Computed values

| formula | space group | case | method | vibrational energy ħω of N in the fixed host (lowest of three modes) [meV] | vibrational energy ħω of N in the fixed host (middle of three modes) [meV] | vibrational energy ħω of N in the fixed host (highest of three modes) [meV] |
|---|---|---|---|---|---|---|
| VSi<sub>2</sub> | P6<sub>2</sub>22, hexagonal | N at a vacancy trap on the Si sublattice, N next to 1 Si and 3 V | DFT-r2SCAN | 44 | 63 | 72 |
| Ti<sub>2</sub>AlC | P6<sub>3</sub>/mmc, hexagonal | N at a vacancy trap on the Al sublattice, N next to 2 Al and 2 Ti | DFT-r2SCAN | 40 | 49 | 65 |